Simulation summary

Within DFT (PBEsol), a (110)-oriented surface of Zr₄FeCu₃ [P4/mmm] (9.0 Å film) is found to have a γ_surf of 1.74 J/m2. A (110)-oriented surface of HfTi₂V₂N₅ [I4/mmm] (4.2 Å film) was studied in HSE06 hybrid DFT (remark: doubtful: it includes the strain energy of another functional's geometry), where its γ_surf equals 1.18 J/m2. A (010)-oriented surface of ZrPdSn [Pnma] (6.8 Å film) was studied in MACE-MPA-0 (machine-learned potential) (remark: doubtful), where its γ_surf equals 1.31 J/m2. A (110)-oriented surface of Ir₃ZnGa₂ [P4/mmm] (6.4 Å film) was studied in DFT (PBEsol), where its γ_surf equals 1.92 J/m2. Within SOGGA, a (110)-oriented surface of TaRhAl₂ [P4/mmm] (8.3 Å film) (remark: doubtful: it includes the strain energy of another functional's geometry) is found to have a γ_surf of 2.35 J/m2. Within r2SCAN meta-GGA, a (101̄0)-oriented surface of LuCuIn [P6̄2m] (18.9 Å film) is found to have a γ_surf of 1.55 J/m2. A (110)-oriented surface of Ti₂MoAu [Fm3̄m] (11.1 Å film) was studied in EAM (force field), where its γ_surf equals 1.33 J/m2. Within revTPSS, a (110)-oriented surface of In₂PAs [Pmn2₁] (8.2 Å film) (remark: doubtful: it includes the strain energy of another functional's geometry) is found to have a γ_surf of 0.67 J/m2. Within vdW-DF3-opt1, the (100) surface of SrAuBi2 [P4/nmm] (7.1 Å film) (remark: doubtful: it includes the strain energy of another functional's geometry) is found to have a γ_surf of 0.63 J/m2. Within r2SCAN meta-GGA, a (100)-oriented surface of NpCu₂Ge₂ [I4/mmm] (8.0 Å film) (remark: doubtful: the cells may be in different spin or electronic states, so their differences needn't come from the stated change) is found to have a γ_surf of 1.28 J/m2. Within HSE06 hybrid DFT, the (100) surface of Ni6SbTe2 [I4mm] (7.5 Å film) (remark: doubtful: it includes the strain energy of another functional's geometry) is found to have a γ_surf of 1.07 J/m2. The (11-20) surface of HfTa2NbN4 [P3m1] (4.5 Å film) was studied in r²SCAN+SOC (remark: doubtful: it includes the strain energy of another functional's geometry), where its γ_surf equals 2.59 J/m2. A (112̄0)-oriented surface of Ti₄SnC₂P [P6̄m2] (6.3 Å film) was studied in DFT (PBEsol), where its γ_surf equals 2.46 J/m2. The (110) surface of YbPdBi [F-43m] (4.7 Å film) was studied in DFT (PBEsol), where its γ_surf equals 0.92 J/m2. Within r²SCAN-L, the (001) surface of CrRh2 [Cmcm] (10.5 Å film) (remark: doubtful: it includes the strain energy of another functional's geometry) is found to have a γ_surf of 2.28 J/m2. The (100) surface of CsHg2GaSe4 [I222] (13.3 Å film) was studied in MS0 (remark: doubtful: it includes the strain energy of another functional's geometry), where its γ_surf equals 0.27 J/m2. A (010)-oriented surface of CsRbTlSb [Imm2] (12.4 Å film) was studied in r2SCAN meta-GGA, where its γ_surf equals 0.20 J/m2. Within DFT (PBEsol), a (010)-oriented surface of BaMo₂F₈ [Immm] (4.2 Å film) (remark: not the ground state) is found to have a γ_surf of 0.08 J/m2. A (101̄0)-oriented surface of Hf₃Ir₃GaGe₂ [P6̄2m] (22.5 Å film) was studied in r2SCAN meta-GGA, where its γ_surf equals 2.57 J/m2. Within DFT-LDA, the (010) surface of Ag2CdGeSe3Te [Cm] (16.8 Å film) (remark: doubtful: it includes the strain energy of another functional's geometry) is found to have a γ_surf of 0.49 J/m2. A (111)-oriented surface of body-centered cubic Na (4.8 Å film) was studied in DFT (PBEsol), where its γ_surf equals 0.26 J/m2. In the lab, Na (Im-3m) shows a mean surface energy of 0.28 J/m². Within MACE-MPA-0 (machine-learned potential), a (100)-oriented surface of CsCNSe [Pnma] (4.0 Å film) is found to have a γ_surf of 0.14 J/m2. A (101̄0)-oriented surface of EuHgPb [P6₃mc] (8.6 Å film) was studied in HSE06 hybrid DFT (remark: doubtful: it includes the strain energy of another functional's geometry), where its γ_surf equals 0.78 J/m2. Within DFT (PBEsol), a (110)-oriented surface of CoNi₄ [I4/m] (7.8 Å film) is found to have a γ_surf of 2.90 J/m2. Within HSE06 hybrid DFT, the (100) surface of YPd7Si2 [I4/mmm] (4.0 Å film) (remark: doubtful: it includes the strain energy of another functional's geometry) is found to have a γ_surf of 1.50 J/m2. Within HISS, the (110) surface of WRu3CoSi5 [P4mm] (8.2 Å film) (remark: doubtful: it includes the strain energy of another functional's geometry) is found to have a γ_surf of 1.59 J/m2. The (11-20) surface of Cd3HgS2Te2 [P3m1] (4.4 Å film) was studied in DFT (PBEsol), where its γ_surf equals 0.19 J/m2. Within DFT-LDA, the (001) surface of CaIrO3 [Pnma] (5.3 Å film) (remark: doubtful: it includes the strain energy of another functional's geometry) is found to have a γ_surf of 1.81 J/m2. Within r2SCAN meta-GGA, a (010)-oriented surface of InGaAl₃P₅ [Imm2] (7.8 Å film) is found to have a γ_surf of 0.93 J/m2. Within r2SCAN meta-GGA, a (110)-oriented surface of MgAgP [F4̄3m] (10.7 Å film) is found to have a γ_surf of 0.78 J/m2. A (001)-oriented surface of TiVGe [I4/mmm] (6.9 Å film) was studied in r²SCAN+D3(BJ), where its γ_surf equals 2.10 J/m2. Within HSE06 hybrid DFT, a (100)-oriented surface of Ta₃Mo₅ [I4/mmm] (4.5 Å film) (remark: doubtful: it includes the strain energy of another functional's geometry) is found to have a γ_surf of 3.12 J/m2.